First-principles data

| formula | system | method | remark | result |
|---|---|---|---|---|
| an adlayer of NH2 on Cu(111) | 0.9 nm² cell | rev-vdW-DF2 | - | mean reaction energy per adsorbate for forming the adlayer from NH3(g) and H2(g), at 1.1 nm⁻² 0.07 eV; mean reaction energy per adsorbate for forming the adlayer from NH3(g) and H2(g), at 4.4 nm⁻² 0.06 eV; mean reaction energy per adsorbate for forming the adlayer from NH3(g) and H2(g), at 6.7 nm⁻² 0.08 eV; mean reaction energy per adsorbate for forming the adlayer from NH3(g) and H2(g), at 8.9 nm⁻² 0.06 eV; mean reaction energy per adsorbate for forming the adlayer from NH3(g) and H2(g), at 11.1 nm⁻² 0.37 eV; mean reaction energy per adsorbate for forming the adlayer from NH3(g) and H2(g), at 13.3 nm⁻² 0.53 eV |
| Ta(NH2)Cl2* dissociation to Ta(NH2)Cl* + Cl* over ε-TaN(10-11) with N termination | - | rev-vdW-DF2 | - | dTS(Ta-Cl), breaking bond 3.04 Å; imaginary frequency of the transition state (magnitude, rigid slab) 79 cm⁻¹; Bader charge on the adsorbate in the transition state (net) 0.00 e; ΔZPE‡ (forward) -0.01 eV |
| aqueous conversion of [Ta(O2)2(OH)2(H2O)]⁻ (distorted pentagonal bipyramidal, singlet, ligand bound by 4 O) to [Ta(O2)2(OH)2(H2O)2]⁻ (dodecahedral, singlet, ligand bound by 4 O) | balanced by liquid water; ligand, in any protonation state: peroxide | ωB97M-V/SMD//B3LYP-D4 with no outer waters | not checked against measurements | ΔG° at 25 °C 23.4 kJ/mol |
| wet-etch step in which aqueous F⁻ breaks the Si-N bond of the SiBN cluster model Si(NH2)3-NHBH2 | 3 additional explicit water molecules, 1 M etchant, associative mechanism | B3LYP-D4/C-PCM | this method missed its lab check; ωB97M-V's Si-N barriers are far below those from measured etch rates | Gibbs free energy at 25 °C of the upper point relative to the lower point (points taken from the ωB97M-V barrier) 129.4 kJ/mol |
| monoclinic zirconia | Zr interstitial (Zr_i), charge -1, spin 1/2, about C1 symmetry, nucleus: Zr with 7 O at 2.10 to 2.36 Å and 1 Zr at 2.63 Å, 5.11 Å from the atom with the most spin | PBEsol on HSE06 geometries | hardly checked against measurements for such a metal; the orbital term is left out, and may be large; the isotropic part lacks core polarization | ⁹¹Zr dipolar hyperfine term T (A∥ = a_iso + 2T) -3.99 MHz |
| Si(100)-(2×1), with one Cl on each dimer atom | reaction Ge2H6 → GeH2(GeH3)* + H* (opening one of the surface's Si-Si bonds), 1.18 nm² cell | rev-vdW-DF2//r2SCAN+rVV10 | not checked against measurements | reaction energy from the separated reactants to the adsorbed products 0.52 eV |
| oxygen vacancy in amorphous Ga–Zn–O (Ga:Zn = 1:5) | model 7 (150 atoms/cell) | HSE06 + transition-state theory with r2SCAN prefactors | a learned potential made the glass; not checked against measurements; corrected for the glass's own relaxation | log10 D (cm²/s) at 100 °C, EF at the CBM, with trapping in charge state 0 -21.2; log10 D (cm²/s) at 200 °C, EF at the CBM, with trapping in charge state 0 -17.1; log10 D (cm²/s) at 300 °C, EF at the CBM, with trapping in charge state 0 -14.3; log10 D (cm²/s) at 400 °C, EF at the CBM, with trapping in charge state 0 -12.4 |
| Cl interstitial in amorphous In-Ga-Zn-O (In:Ga:Zn = 2:1:1) | mean over sites, Fermi level at the conduction band minimum, against ½Cl2 | HSE06 hybrid DFT | a learned potential made the glass; not checked against measurements | defect formation energy, q = -1 -0.71 eV |